Simulation summary

## bare NiSi (010) substrate (Pnma axes, b < a, c), surface Si atom (bonded to 4 Ni and Si, and to Ge of the adsorbate; 0.1 Å above the adsorbate-free surface's top heavy atom) beside reacted GeH4 (split into GeH3 (on Ni and Si) and H (on Si)), surface coverage 0.89 nm⁻²
r2SCAN+rVV10 results
remark: the thin slab distorts; the surface is metastable, as it has a lower form; other products may be lower
length of the shortest silicon–nickel bond: 2.27 angstrom
longest Si–Ni bond length: 2.65 angstrom
Si–Si bond length: 2.48 angstrom
Si–Ge bond length to the adsorbate: 2.38 angstrom